Cd3HgTe4 (space group R3m)
functional: HSE06
lowest zone-center optical phonon frequency (negative if imaginary): 21.80 cm⁻¹

HfSn3O8 (space group C2/m)
functional: HSE06
calculated minimum direct energy gap: 3.757 eV

CsMgBiBr6 (space group P312)
functional: HISS
calculated energy gap: 4.68 eV

PbSi2Ge3 (space group P3m1)
functional: PBEsol
ΔEf: 0.20 eV/atom

BaSrSe2O6 (space group R-3)
functional: r²SCAN
hole effective mass (harmonic mean over directions): 2.276 mₑ

LaCuO3 (space group R-3c), -1.2% uniaxial strain along [11-20]
functional: MACE-MPA-0 (machine-learned potential)
lowest zone-center optical phonon frequency (negative if imaginary): 23.46 cm⁻¹

Sn2GePb5 (space group Cmm2)
functional: PBEsol
remark: without LO-TO splitting
maximum zone-center phonon frequency (no LO-TO splitting): 185 cm⁻¹

TeSe3O12 (space group P2)
functional: MACE-MPA-0 (machine-learned potential)
Voigt–Reuss–Hill shear modulus: 39.72 GPa
Young's modulus E in the Hill approximation: 101.2 GPa
ω_max(Γ) of the simulation cell: 656.9 cm⁻¹
energy relative to the composition-weighted average of TeO3 and SeO3 in their Pnna forms: 10.82 meV atom⁻¹
Poisson's ratio (Hill): 0.273
polycrystalline longitudinal elastic wave velocity vl: 5.168 km/s

LaPd5P (space group P4/mmm)
functional: HSE06
elastic stiffness coefficient c33: 203.8 GPa
elastic stiffness coefficient c44: 12.39 GPa
Poisson's ratio (Hill): 0.404
polycrystalline longitudinal elastic wave velocity vl: 4.196 km/s
isotropic aggregate VS: 1.682 km/s
Debye temperature from elastic constants: 220.3 K

B33 NiTi (space group Cmcm), -1.5% biaxial strain in the (001) plane, other dimensions held
functional: HSE06
lowest zone-center optical phonon frequency (negative if imaginary): 168.9 cm⁻¹

BaPdCuGa (space group R3m)
functional: PET-MAD-S 1.6 (machine-learned potential)
remark: without LO-TO splitting
maximum zone-center phonon frequency (no LO-TO splitting): 201 cm⁻¹

CoIn (space group Pm-3m)
functional: HISS
calculated energy gap: 0.00 eV

Ti2FeH2 (space group I4/mmm)
functional: PBEsol+DMFT
largest long-lived d-shell local moment in the paramagnetic state: 0.101 μB
largest instantaneous d-electron local moment: 1.713 μB
quasiparticle mass enhancement factor m*/mb: 1.212

InAl3SbAs3 (space group P3m1), +1.5% biaxial strain in the (10-10) plane
functional: HSE06
c: 13.92 Å
theoretical density: 4.276 g/cm^3
average distance from each atom to its closest neighbor: 2.523 Å
shortest Al–neighbor distance in the first coordination shell: 2.485 Å
distance from Al to its farthest first-shell neighbor: 2.623 Å
relative change in the (10-10) interplanar spacing: -0.929 %

HfNi2Si2 (space group I4/mmm)
functional: PBEsol
near-Fermi-level density of states (DOS, window half-width ≈ 0.2 eV): 0.522 states/eV per atom
Voigt–Reuss–Hill shear modulus: 83.47 GPa
Young's modulus E in the Hill approximation: 218.4 GPa
elastic stiffness coefficient c11: 269.0 GPa
elastic stiffness coefficient c12: 128.4 GPa
elastic stiffness coefficient c13: 156.8 GPa

Al5PSb4 (space group R3m), at p = 4.5 GPa
functional: HSE03
calculated minimum direct energy gap: 0.885 eV